Simulation summary

W(322) in No. 229 (vicinal to (211), no surface reconstruction) was studied in LDA on rescaled PBEsol geometries (remark: not checked against measurements), where its surface formation energy equals 4.00 J m-2. When W (bcc, Im-3m) is measured, the mean surface energy is 2.8 J/m².

an interstitial Sn atom in Si-rich hydrogenated amorphous silicon nitride (a-SiN:H) containing 13 at.% H (averaged over cells with only the lowest-energy site of each counted) was studied in DFT (r2SCAN) (remark: not checked against measurements; the glass is a bond-switching model), where its (2+/0) transition level above the valence band equals 0.49 eV.

An ordered monolayer of the thiol C7H8S (R-SH → RS* + H*, R = benzyl, H* on a surface anion) on bare monoclinic ZrO2(-111) substrate (coverage 4.51 molecules nm⁻², 2 per surface cell) was studied in rev-vdW-DF2 (remark: this kind of calculation missed its lab check; protons moved, so the layer isn't quite the equation's product), where its coating thickness t (highest atom of the surface before coating to highest atom of the monolayer, H ignored) equals 6.4 Å.

An O atom (bonded to 3 In; 3.89 Å from the defect) at interstitial H (charge +1; as a hydroxyl; nearest metals In at 2.6 Å, In at 2.7 Å, In at 3.1 Å, In at 3.3 Å and In at 3.4 Å) in amorphous In2O3 was studied in DFT (r2SCAN) (remark: such values missed their lab check; a learned potential made the glass; includes a lasting rearrangement of the glass), where its ¹⁷O C_Q equals 5.45 MHz and its ηQ equals 0.45.

Within rev-vdW-DF2, the OH adsorbate on Rh(111) precovered with ethylcyclopentadienyl at an areal density of 1.9 nm⁻² (in-plane cell area 1.57 nm²) (remark: this method missed its lab check on clean surfaces) is found to have a formation energy w.r.t. H2O(g) + H2(g) of -0.03 eV.

gaseous WCp (name: (cyclopentadienyl)tungsten) was studied in binary-encounter-Bethe (BEB) theory on G0W0 levels//ωB97X-D3(BJ) (remark: not checked against measurements; a ground state's spin is unsure; a structure keeps a stray imaginary mode), where its electron-impact TICS at 8 eV equals 1.12 Å², its electron-impact TICS at 10 eV equals 2.76 Å², its electron-impact TICS at 12 eV equals 4.60 Å², its electron-impact TICS at 15 eV equals 7.15 Å², its electron-impact TICS at 20 eV equals 11.1 Å² and its electron-impact TICS at 30 eV equals 16.3 Å².

Mg-Zr co-doped wurtzite Al0.75Sc0.25N with 8.33% Mg and 8.33% Zr on the cation sites (unstressed, one Al28Sc12Zr4Mg4N48 SQS, uniform polarity inversion across the flat-layer hexagonal state) was studied in DFT (r2SCAN) (remark: not checked against measurements), where its polarisation switching barrier equals 63.5 meV per formula unit, its end-point energy difference of the switching path (final minus initial) at fixed dopant arrangement equals 5.1 meV per formula unit and its spontaneous polarisation along c, taken as half the switched charge equals 105.3 μC/cm².

Within RPBE on r2SCAN geometries, Mo migration by the vacancy mechanism in OsAl in Pm-3m (starting from Mo on Os's site and a vacancy of Os, whose lowest pair has Mo moved to Al's site) (remark: not checked against measurements; the host rearranges differently round the pair and the lone vacancy) is found to have a binding energy of the solute–vacancy pair (positive values mean binding) of 0.43 eV.

The band of the antisymmetric C-H stretch of CH3 bonded to C (2 modes per cell) at the reacting site after the step O-H* + Ru(EtCp)(dmpd) → O-Ru(EtCp)* + Hdmpd (dmpd = 2,4-dimethylpentadienyl) on hydroxylated m-HfO2(-111) surface (OH coverage: 2.3 nm⁻² terminal, 2.3 nm⁻² bridging) (in-plane cell area of 1.3 nm²) was studied in DFT (PBEsol) (remark: not checked against measurements; the product may have lower forms), where its per-cell infrared absorption intensity for light polarized normal to the surface equals 1.1 km/mol.

Within hybrid DFT (HSE06), Si on Hf's site next to a vacancy of O in HfSiO4 in I41/amd (in its lowest form at each charge) (remark: not checked against measurements) is found to have a relaxation volume in charge state -1 with the Fermi level at the valence band maximum of -0.4 Å3 and a relaxation volume ΔV_rel of the -1 charge state, Fermi energy at the conduction band edge of -4.3 Å3.

Within PW6B95-D3(BJ)//ωB97X-D3(BJ), the gas-phase protolysis Sc(MeCp)3 + N2H4 → Sc(NH2NH)(MeCp)2 + MeCpH (MeCpH: 1-methylcyclopentadiene) (remark: the same calculation in ωB97M-V missed its lab check on activation energies) is found to have an enthalpy of the singlet transition state relative to the separated reactants at 298 K of 24.2 kJ/mol.

the product complex of the gas-phase ligand exchange MoO2I2 + Al(N(CH3)2)3 → MoO2(N(CH3)2)I + Al(N(CH3)2)2I (singlet spin state) was studied in PBE0-D3(BJ)//ωB97X-D3(BJ) (remark: not checked against measurements), where its relative enthalpy ΔH at 298 K (isolated reactants taken as zero) equals -222.6 kJ/mol.

the gas-phase ligand exchange NbCp(CO)4 + AlCl3 → NbCl(CO)4 + AlCpCl2 was studied in transition-state theory with Eckart tunneling on r2SCAN-D4//ωB97X-D3(BJ) (remark: not checked against measurements; in ωB97M-V at 300 °C it's limited by the products' separation, so only an upper bound; one step's saddle wasn't found in DFT), where its log10(k∞/cm³ molecule⁻¹ s⁻¹) at 100 °C equals -28.6, its log10(k∞/cm³ molecule⁻¹ s⁻¹) at 200 °C equals -24.3, its log10(k∞/cm³ molecule⁻¹ s⁻¹) at 300 °C equals -21.6 and its log10(k∞/cm³ molecule⁻¹ s⁻¹) at 400 °C equals -19.9.

An O atom (bonded to S and Zn of the surface; O-surface S 1.65 Å, O-surface Zn 1.99 Å) of reacted O3 (split into 3 × O (on S and Zn)) on bare zinc-blende ZnS(110) (θ = 0.82 nm⁻²) was studied in r2SCAN ΔSCF on r2SCAN+rVV10 geometries (remark: its lab check passed, but had no case like this; other products may be lower), where its O 1s core ionization energy (relative to the vacuum level of the surface with no adsorbate, calibrated using one experimental peak) equals 536.55 eV.

Within HSE06 on r2SCAN geometries, an O atom (bonded to 1 In and 2 Ga; 2.34 Å from the defect) at interstitial H (charge +1; as a hydroxyl; nearest metals Ga at 2.4 Å, Ga at 2.5 Å, Ga at 2.6 Å, Ga at 3.0 Å and Ga at 3.4 Å) in amorphous In-Ga oxide (In:Ga = 1:5) (remark: such values missed their lab check; a learned potential made the glass) is found to have a ¹⁷O C_Q of 6.33 MHz.

The reaction ScI* + 2 F* → Sc vacancy + ScF2I(g) at a top Sc atom (originally bonded to 6 F) on six-coordinated surface site of ScF3(100) (surface area of 1.62 nm² per cell) was studied in HSE06-D3(BJ)//r2SCAN+rVV10 (remark: not checked against measurements; includes a rearrangement of the surface; the vacancy's form may be peculiar to r2SCAN+rVV10), where its etch product desorption energy equals 5.08 eV.

Within ωB97M-V//ωB97X-D3(BJ), the gas-phase dissociation Ti(NHtBu)(OMe)3⁺ → Ti(OMe)3 + NHtBu⁺ (rearranged) (remark: not checked against measurements) is found to have a 0 K dissociation energy of 0.69 eV.

A Mg–C defect pair (Mg_Si–C_Si) in 4H-SiC in No. 186 (Si(k) and Si(k) sites, total magnetization 1 μ_B (q = -1) and 0 μ_B (q = -2)) was studied in HISS (remark: such values missed their lab check), where its emission bandwidth at 0 K for electron capture by a center of charge -1 equals 0.48 eV and its free-to-bound emission linewidth at 0 K (hole capture in charge state -2) equals 0.45 eV.

Within ωB97M-V/SMD//B3LYP-D4, the second transition state in the aqueous cleavage of the Si-O bond of SiF3-OTi(OH)3 (a cluster model of a silicate of Ti) by F⁻ (3 further explicit waters, etchant at 1 mol/L, associative path; at this point: Si-O forms) is found to have a Wiberg index of the scissile Si–O bond to the leaving group of 0.69, an IAO atomic charge at the Si centre of 2.01 e, a leaving-oxygen IAO charge of -0.88 e and a Si-O WBO (bond being formed) of 0.08.

Within r2SCAN on HSE06 geometries, an Y dopant on a Zr site in hafnium zirconium oxide HfZrO4 in No. 7 (polar orthorhombic phase, Hf and Zr in alternate (001) planes, charge 0, spin 1/2, about C1 symmetry, nucleus: O with 2 Hf at 2.11 to 2.16 Å, 1 Y at 2.38 Å and 1 O at 2.39 Å, with the most spin) (remark: a lower, rearranged state exists) is found to have a ¹⁷O NQCC of -9.26 MHz and a net spin within the atom's Voronoi cell of 0.565 electrons.

An In atom (bonded to 5 O; 3.25 Å from the defect) at an O vacancy (charge +2; the missing O was bonded to 2 Ga and 1 Zn; nearest metals Ga at 2.0 Å, Zn at 2.2 Å, Ga at 2.2 Å, Ga at 2.9 Å and Ga at 2.9 Å) in amorphous In-Ga-Zn oxide (In:Ga:Zn = 1:3:2) was studied in HSE06 on r2SCAN geometries (remark: such values missed their lab check, which had only other elements; a learned potential made the glass), where its ¹¹⁵In quadrupole coupling C_Q (eQV_zz/h) equals -379 MHz.

Ir(CH2CHCH2)3* → Ir(CH2CHCH2)2* + CH2CHCH2* on Ir(211) precovered with 5.5 H atoms/nm² (in-plane cell area 1.82 nm²) was studied in harmonic transition-state theory on RPBE//rev-vdW-DF2 (remark: any barrier to entering the layer is left out; may be too fast, as any rise to the separated fragments isn't counted), where its log10 of the probability of reaction per impinging gas molecule at 300 °C, provided the layer does not block it equals -1.9.

Within r2SCAN+rVV10, a surface Ru atom (bonded to H and 12 Ru; 2.1 Å below the adsorbate-free surface's top heavy atom; one of 3 alike) beside intact adsorbed SiH2(NEt2)2 on Ru(0001), with a full layer of H in fcc hollows (coverage 0.63 per nm²) (remark: at best metastable, as a reacted form is lower) is found to have a Ru–H bond length of 2.01 Å, a shortest Ru–Ru bond of 2.63 Å and a longest Ru–Ru bond length of 2.82 Å.

H diffusion toward the bulk at the Pt(111) surface (adsorbed hydrogen at 10.6 atoms per nm² (5 per cell), only the most loosely bound atom below the surface, moving from its most favorable site at most 2.15 Å deep to the most favorable one between 2.15 and 4.3 Å deep) was studied in r2SCAN+rVV10 on rescaled rev-vdW-DF2 geometries (remark: not checked against measurements), where its overall electronic energy barrier (w/o ZPVE) equals 0.23 eV.

Within r2SCAN+rVV10, SiH2(NHtBu)2 adsorbed on chlorinated rutile TiO2(110), with 2.6 terminal Cl and 2.6 bridging Cl per nm² (adsorbed as the whole molecule, 0.44 per square nanometre) (remark: not checked against measurements; depends on the slab's thickness; at best metastable, as a reacted form is lower in r2SCAN+rVV10; a bond of the surface opens) is found to have an E_slab+ads − E_slab − E_ads,free of -1.36 eV.

Within HSE06 on r2SCAN geometries, a Ga atom (bonded to 4 O; 3.44 Å from the defect) at interstitial H (charge -1; as a hydroxyl; nearest metals Ga at 2.4 Å, Ga at 2.5 Å, Ga at 2.6 Å, Ga at 3.1 Å and Ga at 3.2 Å) in amorphous gallium zinc oxide with an atomic Ga:Zn ratio of 5:1 (remark: such values missed their lab check; a learned potential made the glass; metals trap two of the electrons; includes a lasting rearrangement of the glass) is found to have a ⁷¹Ga QCC (C_Q) of -11.0 MHz.

A surface Ge atom (bonded to 3 Ge, and to Si of the adsorbate; 1.6 Å below the adsorbate-free surface's top heavy atom) beside reacted Si2H6 (split into H3OSi (with OH from the slab, on Ge) and H4Si (with no bond to the surface)) on Ge(100)-2×1 surface saturated with H–Ge–Ge–OH dimers, all oriented the same way within a row (θ = 0.78 nm⁻²) was studied in r2SCAN+rVV10 (remark: other products may be lower), where its shortest Ge–Ge bond equals 2.45 Å, its longest Ge–Ge bond length equals 2.50 Å and its Ge–Si(ads) bond length equals 2.39 Å.

single-layer Ga2Te3 with an α-In2Se3-type structure (relaxed from a polar start, tetrahedral metal below and octahedral metal above) was studied in HSE06 on r2SCAN+rVV10 geometries (remark: not checked against measurements; the polar form is unstable; another form is lower than the polar one), where its 2D electric polarization along the upward surface normal equals -8.07 pC/m and its voltage of the top-side vacuum with respect to the bottom-side vacuum equals -0.911 V.

Within PBEsol ΔSCF on r2SCAN+rVV10 geometries, a C atom (bonded to 3 H and C; one of 6 alike) of intact adsorbed 2,2,6,6-tetramethyl-3,5-heptanedione (enol) on a-Al2O3 (7.2 OH/nm²) (θ = 0.45 nm⁻²) (remark: its lab check passed, but had no case like this; one small patch, and a learned potential made the glass; the surface is metastable, as it has a lower form) is found to have a C 1s core ionization energy (relative to the vacuum level of the surface with no adsorbate, calibrated using one experimental peak) of 290.04 eV.

Within DFT (r2SCAN), an O atom (bonded to 3 Zn; to 1 Ga and 3 Zn without the defect; 2.12 Å from the defect) at interstitial H (charge -1; as a hydroxyl; nearest metals Ga at 2.4 Å, Zn at 2.4 Å, Zn at 2.8 Å, Zn at 3.0 Å and Zn at 3.1 Å) in amorphous gallium zinc oxide with an atomic Ga:Zn ratio of 1:5 (remark: not checked against measurements; a learned potential made the glass; metals trap two of the electrons, and in HSE06 such forms are almost never as stable as charge +1; includes a lasting rearrangement of the glass; without the cell's charged background, about 0.2 eV higher per unit of positive charge; with the core hole its sign may differ) is found to have an initial-state O 1s core-level binding energy shift relative to the O average in the defect-free film of -0.74 eV and an initial-state O 1s core-level shift (CLS) from the same atom's binding energy in the pristine structure of -1.11 eV.

Within rev-vdW-DF2, diffusion of subsurface P toward the Si-terminated C54-TiSi2(111) surface (axes a < b < c, 1.5 P atoms/nm², from its most stable site 2.15 to 4.3 Å deep to that up to 2.15 Å deep) (remark: not checked against measurements; the clean surface is partly reconstructed; metastable, as a structure with a displaced host atom lies over 1 eV lower; the saddle leads to a state with a displaced host atom; not the effective barrier, as the route passes a lower minimum that would trap the atom) is found to have an energy of the saddle point relative to the starting site, without zero-point energy of 0.01 eV.

An O atom (bonded to 2 In and 1 Ga; 2.61 Å from the defect) at an O vacancy (charge +2; the missing O was bonded to 2 In and 2 Ga; nearest metals Ga at 2.3 Å, In at 2.3 Å, Ga at 2.4 Å, In at 2.6 Å and Ga at 3.4 Å) in amorphous In-Ga oxide (In:Ga = 3:1) was studied in HSE06 on r2SCAN geometries (remark: such values missed their lab check; a learned potential made the glass; includes a lasting rearrangement of the glass), where its ¹⁷O C_Q equals 6.36 MHz.